Formula & Space group & System & observed & Method & Result \\
\hline
SmOBr & P4/nmm & - & - & r2SCAN & shear modulus G 24 GPa; Young's modulus 57 GPa \\
Ir₆Sr₂KSi₆ & Fmmm & - & - & r2SCAN & formation energy per atom -0.82 eV atom⁻¹ \\
CuZnGa2Al(NH3)Se5S & Pmn21 & - & - & rev-vdW-DF2 & calculated bandgap 0.31 eV \\
IrCo₃Mn₂Si₂ & Pn3̄m & - & - & r2SCAN & shear modulus G 101 GPa; Young's modulus 266 GPa \\
Sn₂AuIr & P3̄m1 & - & - & r2SCAN+rVV10 & magnetic moment per atom 0.00 μ_B/atom \\
Al₂Ag₅O₄ & P3̄m1 & (0001) facet & - & r2SCAN & surface energy σ 0.98 J/m2 \\
Bi₂Sr₄O & I4mm & - & - & GLLB-SC & calculated difference between the direct and fundamental band gaps (GLLB-SC) 0.14 eV \\
InYTe₂ & P6₃/mmc & (0001) facet & - & r2SCAN+rVV10 & ionization potential 4.06 eV \\
SnZn₂₆Te₂₇ & P3m1 & - & - & r2SCAN+rVV10 & theoretical density 5.65 g/cm^3; formation energy with respect to competing phases 27 meV atom⁻¹; cohesion energy 2.60 eV atom⁻¹ \\
Co₂FeTi & P4/mmm & (110) facet & - & r2SCAN & surface energy σ 2.43 J/m2 \\
Li2ZrTeO6 & R3 & (2-1-13) surface & - & r2SCAN & surface energy σ 1.44 J/m2 \\
Ta₂₆SmBC₂₆ & P3̄m1 & - & - & r2SCAN & theoretical density 14.07 g/cm^3; formation energy with respect to competing phases 28 meV atom⁻¹; density of states at the Fermi level 0.30 per eV per atom \\
InTa₃₆Si₁₇C₁₈ & P6̄m2 & - & - & r2SCAN & formation energy per atom -0.52 eV atom⁻¹ \\
CsAsSe₂ & P2₁/c & - & - & r2SCAN & bulk elastic modulus 13 GPa \\
MoO₃ & I4̄2d & - & MoO3 (α): band gap = 3.0 eV (approximate, reported values vary from 2.7 to 3.2 eV) & r2SCAN+U & calculated bandgap 2.62 eV \\
Ag₂LiCs₃TeS₂ & P2₁/m & - & - & HSE06+D3 & formation energy per atom -0.97 eV atom⁻¹ \\
Mo₆C₅ & P6₃/mmc & (101̄0) facet & - & r2SCAN & WF 5.00 eV \\
Be₃HgTe₄ & I4̄2m & - & - & r2SCAN+rVV10 & magnetic moment per atom 0.00 μ_B/atom \\
Cr₅O₁₂ & P2₁3 & (111) facet & - & r2SCAN+U & H₂O adsorption energy (ΔE_ads) at a cationic metal or metalloid center -1.46 eV \\
MgPtMoO6 & P312 & - & - & DD-r2SCANH with spin-orbit coupling & calculated bandgap 2.72 eV \\
Mo3RhPt2 & Pmma & - & - & PBEsol & volume per atom 14.7 Å^3/atom \\
GaB₃As₄ & I4̄2m & - & - & r2SCAN+rVV10 & formation energy per atom -0.07 eV atom⁻¹ \\
Cd₃PbSi₂O₉ & P2₁/c & Na_{Cd} center & - & the study of a defect (r2SCAN, against HSE06's band edges, with one trapped carrier's self-interaction removed) & dopant defect formation energy with E_F at the centre of the gap 1.04 eV \\
Ti4Os5Ge & P4/m & (120) surface & - & r2SCAN & surface energy σ 2.93 J/m2 \\